Simulation summary

r²SCAN+SOC predicts that the (11-20) surface of RbBiF6 (space group R-3) (15.7 Å film) has a surface formation energy of 0.12 J/m2.